Calculated properties

compound; theory; remark; out-of-plane static dielectric constant of the film
Pnma SrZrO3(010) on P-6m2 WC(10-10); r²SCAN+rVV10; "it rests on a soft mode; this method missed its lab check"; 34.5
P-3m1 La2O3(0001)/Fm-3m Rh(111) interface; r²SCAN+rVV10; this method missed its lab check; 25.1
Fm-3m CaF2(110)/Fm-3m Pt(110) interface; r²SCAN+rVV10; this method missed its lab check; 6.92
F-43m BN(110) on Pm-3m FeCo(110); r²SCAN+rVV10; this method missed its lab check; 7.14
Fd-3m La2Hf2O7(110) on Fm-3m Pd(110); r²SCAN+rVV10; this method missed its lab check; 25.0
P-3m1 Ca(OH)2(0001)/Fm-3m Ni(111) interface; r²SCAN+rVV10; this method missed its lab check; 4.34
Pca21 ZrO2(210) on Fm-3m Al(111); r²SCAN+rVV10; this method missed its lab check; 22.6
Cmc21 Si2N2O(010)/Fm-3m Ni(111) interface; r²SCAN+rVV10; this method missed its lab check; 6.14
Pnma YF3(111)/Im-3m Nb(110) interface; r²SCAN+rVV10; this method missed its lab check; 11.4
Pbam PbZrO3(001), distorted by relaxation, on Fm-3m TiN(100); r²SCAN+rVV10; "carriers leaked into the film; it rests on a soft mode; this method missed its lab check"; 89.7
P63mc BeO(11-20)/Fm-3m ZrN(100) interface; r²SCAN+rVV10; this method missed its lab check; 6.69
P41212 SiO2(001)/Fm-3m Cu(100) interface; r²SCAN+rVV10; this method missed its lab check; 3.86